Compound  Symmetry  System  Method  Remark  Result
ordered TaReS3.5Se0.5  P3m1  -  PBE+D3(BJ)  -  electronic density of states near the Fermi level (within about 0.4 eV) 0.705 states/eV per atom; degree of spin polarisation around EF 1.71 %; largest atomic spin magnetic moment 0.182 Bohr magnetons
Ti2Ta2NbVC6  Amm2  -4.5% uniaxial strain along [001], other dimensions held  r2SCAN  -  electronic density of states near the Fermi level (within about 0.4 eV) 0.361 states/eV per atom; E_strain 48.65 meV atom⁻¹; applied uniaxial stress (σ > 0 for tension) -35.73 GPa
In6PAs2Sb3  Cm  -0.5% biaxial strain in the (100) plane  r2SCAN+rVV10  -  electronic density of states near the Fermi level (within about 0.4 eV) 0.392 states/eV per atom
ordered TiNiGe0.25Si0.75  Pm  +4.5% shear strain between [010] and [001]  LDA  -  electronic density of states near the Fermi level (within about 0.4 eV) 0.504 states/eV per atom; E_strain 9.402 meV atom⁻¹; shear stress 5.329 GPa
ordered Zr0.5Ti4.5Ge3  Amm2  at 6 GPa  r2SCAN  -  electronic density of states near the Fermi level (within about 0.4 eV) 0.628 states/eV per atom
Mo2WN3  Cmc21  on the lattice of Mo2CrN3  r2SCAN  -  electronic density of states near the Fermi level (within about 0.4 eV) 0.397 states/eV per atom
W3NbS5Se3  P3m1  -  rev-vdW-DF2  -  electronic density of states near the Fermi level (within about 0.4 eV) 0.222 states/eV per atom
WGeC2  P3m1  -  PBE  -  electronic density of states near the Fermi level (within about 0.4 eV) 0.335 states/eV per atom
ordered W0.5Mo0.5Se0.25Te1.75  Pm  -  r2SCAN  -  electronic density of states near the Fermi level (within about 0.4 eV) 0.244 states/eV per atom
ordered W0.375Mo0.625N  P-3m1  at 3 GPa  PBEsol  -  electronic density of states near the Fermi level (within about 0.4 eV) 0.371 states/eV per atom
Ta2Mo4CN5  P3m1  -2% biaxial strain in the (0001) plane  LDA  -  electronic density of states near the Fermi level (within about 0.4 eV) 0.367 states/eV per atom
Ca3ZrOsO7  I4mm  -  PBEsol  -  electronic density of states near the Fermi level (within about 0.4 eV) 0.277 states/eV per atom; degree of spin polarisation around EF 0.00 %; largest atomic spin magnetic moment 0.059 Bohr magnetons
Ba3TaHf2O9  P4/mmm  -  PBE  -  electronic density of states near the Fermi level (within about 0.4 eV) 0.150 states/eV per atom
Mg14AlSb  P-6m2  -3.6% biaxial strain in the (10-10) plane  r2SCAN  -  electronic density of states near the Fermi level (within about 0.4 eV) 0.346 states/eV per atom
Ca3Cu2FeO6  P4/mmm  +1.5% biaxial strain in the (001) plane, other dimensions held  PBEsol  -  electronic density of states near the Fermi level (within about 0.4 eV) 0.310 states/eV per atom; degree of spin polarisation around EF -44.60 %; largest atomic spin magnetic moment 2.922 Bohr magnetons; E_strain 6.482 meV atom⁻¹; average in-plane stress (σxx + σyy)/2 (tensile > 0) 6.124 GPa
Ti2C  Fd-3m  -  PW91  -  electronic density of states near the Fermi level (within about 0.4 eV) 0.538 states/eV per atom
Hf2Ta3WC6  Cm  -  PBE  -  electronic density of states near the Fermi level (within about 0.4 eV) 0.318 states/eV per atom
ZrPt3Se8  P2/m  -  r2SCAN  -  electronic density of states near the Fermi level (within about 0.4 eV) 0.201 states/eV per atom
rutile WO2  P42/mnm  -  WC  doubtful  electronic density of states near the Fermi level (within about 0.4 eV) 0.260 states/eV per atom
Ti2TaMoCo8  P3m1  -  PBE+rVV10L  -  electronic density of states near the Fermi level (within about 0.4 eV) 1.518 states/eV per atom; degree of spin polarisation around EF -9.57 %; largest atomic spin magnetic moment 1.011 Bohr magnetons
Mo7CrN8  Cm  -  PBE  -  electronic density of states near the Fermi level (within about 0.4 eV) 0.439 states/eV per atom
Ta2Cr3NbC6  Pmmm  -0.75% uniaxial strain along [010]  PBEsol  doubtful  electronic density of states near the Fermi level (within about 0.4 eV) 0.545 states/eV per atom
Mg10GaAs  Amm2  -  PBEsol  doubtful  electronic density of states near the Fermi level (within about 0.4 eV) 0.369 states/eV per atom
Al3B3N5As  Amm2  -  r2SCAN  doubtful  electronic density of states near the Fermi level (within about 0.4 eV) 0.147 states/eV per atom